formula  case  functional  remark  Bader charge of O (ground state) [e]  Bader charge of O (with the core hole, counting its charge) [e]  adsorbate's gain of Bader electrons with the core hole (which overstates the charge transfer)
clean (10-10) surface of GaN  O atom (bonded to C, and to Ga of the surface) of intact adsorbed HCOOH, at a coverage of 1.01/nm²  r2SCAN on r2SCAN+rVV10 geometries  at best metastable, as a reacted form is lower  -1.19  -0.69  0.40